With rVV10, we obtain for a sheet of La2GeI2 (space group R-3m) (2 layers) a cleavage energy of 0.28 J m⁻².
With r2SCAN+D3(BJ), we obtain for a sheet of Ni3GaTe2 (space group P63/mmc) (2 layers) a cleavage energy of 0.56 J m⁻².
Calculations on a two-dimensional (2D) nanosheet of AuAsTe (space group #29) (1 layer) with HSE06+D3 yield a cleavage energy of 0.34 J m⁻².
Calculations on a two-dimensional (2D) nanosheet of SnPt2O6 (space group #12) (2 layers) with SevenNet-l3i5+D3(BJ) (machine-learned potential) yield a cleavage energy of 0.42 J m⁻².